[r2SCAN+rVV10] rearranged bare (0001)-oriented beta-Si₃N₄ surface after adsorbing 4.0 × 10¹⁴ Cl atoms/cm², 1.50 nm² slab cell (remark: a rebuilt layer, which a real surface needn't reach; from a provisional projection): mean ICOHP in the starting surface of the silicon–nitrogen back bonds that remain intact, surface Si subsequently bonded to 1 added Cl = -8.48 eV, bond-averaged ICOHP for intact back bonds from surface Si with 1 added Cl to neighboring N, after modification = -7.96 eV
[r2SCAN+rVV10] initially bare ZrN(100), after adsorbing 14.3 Br per nm², 0.84 nm² cell (remark: a rebuilt layer, which a real surface needn't reach; from a provisional projection; its electronic state is in doubt): average ICOHP per intact Zr–N backbond prior to modification, for raised surface Zr coordinated to 4 added Br = -3.58 eV, ICOHP on the modified surface averaged over the intact backbonds to N neighbors of a raised surface Zr bearing 4 added Br = -5.85 eV
[r2SCAN+rVV10] previously adsorbate-free (10-10) face of GaN loaded with 6.1 HBr per square nanometer, 0.99 nm² slab cell (remark: from a provisional projection): mean ICOHP in the starting surface of the gallium–nitrogen back bonds that remain intact, surface Ga subsequently bonded to 1 added Br = -6.69 eV, bond-averaged ICOHP for intact back bonds from surface Ga with 1 added Br to neighboring N, after modification = -5.43 eV